Calculated properties

an extra Y atom in phosphosilicate glass with one P to eight Si, charge +3, mean over cells' lowest sites
functional: r2SCAN
remark: the glass is a bond-switching model
Bader charge on the Y atom: 2.37 e
total magnetisation: 0.0 μ_B

amorphous SiO2 between Ru(0001) electrodes with 1.1 more O per nm², O atom (bonded to 1 Si at 1.66 Å, 1 Al at 1.88 Å and 1 Ru at 2.20 Å; bonded to the added Al; 1.6 Å into the amorphous SiO2 from the electrode's outer plane) at Al on Ru's site (in the electrode's outer plane) in a stack
functional: LAK ΔSCF on r2SCAN geometries
remark: atoms' shifts narrowly missed their lab check; one small model of the interface
defect-induced shift in the O 1s binding energy of the same atom: 0.41 eV

amorphous In-Ga oxide (In:Ga = 1:2), O atom (bonded to 2 In and 1 Ga at 1.80 to 2.31 Å), defect-free, quenched sample 8
functional: r2SCAN
remark: such values missed their lab check; a learned potential made the glass
¹⁷O quadrupolar coupling constant C_Q: 4.82 MHz
electric field gradient asymmetry parameter: 0.60

bare RuAl(110) surface, surface Al atom (bonded to 6 Ru and 3 Al, and to 2 C of the adsorbate; 0.2 Å below the adsorbate-free surface's top heavy atom) beside intact adsorbed RuCp2, adsorbed at a surface density of 1.00 × 10¹⁴ per cm²
functional: PBEsol ΔSCF on r2SCAN+rVV10 geometries
remark: its lab check passed, but had no case like this; partly dissociated, with a bond stretched by over 18%; at best metastable, as a reacted form is lower
E_B(Al 2p3/2) − E_B(substrate Al 2p3/2): 0.36 eV

4H-SiC, Sc–F complex (Sc(Si)–F(i)), most stable geometry for each charge state
functional: r2SCAN
remark: not checked against measurements
minimum eigenvalue of the elastic dipole tensor P(q = -2), electron chemical potential at the VBM (positive for a defect that expands the host): 21.4 eV
elastic dipole P_mid (intermediate eigenvalue, positive for outward expansion of the crystal), charge -2, E_F = VBM: 25.4 eV
largest elastic dipole eigenvalue at charge -2, Fermi energy at the valence-band maximum (positive if the lattice expands): 29.8 eV

GaInZnO4 [R3m, no. 160], Li on the Zn site (Li(Zn)), ordered model, q = -1, n_def = 1×10²⁰ cm⁻³, without phonon-carrier scattering
functional: HSE06 (partly with r2SCAN force constants) + T-matrix and Boltzmann transport
remark: the same calculation in r2SCAN missed its lab check on dopants that give free carriers; the real, disordered material conducts heat much less well
mean phonon-defect scattering rate at 1.5 THz (mass perturbation only): 0.33 ns⁻¹

perovskite-type SrTiO3 in which calcium replaces 1 of the strontium atoms and zirconium replaces 1 of the titanium atoms in 8 formula units, single quasirandom supercell with P1 symmetry at zero stress, pseudocubic axes a, b, c from shortest to longest
functional: PBEsol
remark: not checked against measurements; the perovskite cell's tilts and polarity may come from its cation order
average M–X–M angle between connected octahedra: 164.9 °

cubic diamond (C), Al–C complex (Al(C)–C(i)), charge -2, spin 1/2, about Cs symmetry, nucleus: C with 4 C at 1.43 to 1.60 Å, 2.25 Å from the atom with the most spin, mean of 2 alike
functional: HSE06
¹³C Fermi contact term a: 35.0 MHz
axial component b of the carbon-13 hyperfine tensor (A∥ = a + 2b): 3.31 MHz
Voronoi spin population of the atom: 0.028 electrons
s-projected spin magnetization within the atom's PAW sphere: 0.005 electrons
N_p↑ − N_p↓ in the atom's PAW sphere: 0.014 electrons